Ca(BF4)2 (C2/m) by r²SCAN => static εr 3.9
inverse spinel copper(II) gallate (No. 74) by r²SCAN => rms displacement u_rms of Cu along [100] at T = 298 K 0.064 Å, √⟨u_b²⟩ of Cu at 298 K 0.063 Å, rms thermal displacement of Cu atoms parallel to c at 298 K 0.077 Å, rms displacement u_rms of Ga along [100] at T = 298 K 0.062 Å, √⟨u_b²⟩ of Ga at 298 K 0.059 Å, rms thermal displacement of Ga atoms parallel to c at 298 K 0.065 Å
tetragonal Au(BF4)F (No. 85) by r²SCAN (remark: without LO-TO splitting) => highest phonon wavenumber at q = 0 (without LO–TO splitting) 1051 cm^-1
Pb3Ga3SbSi2O14 (P321) by r²SCAN => formation energy from the elements -2.10 eV/atom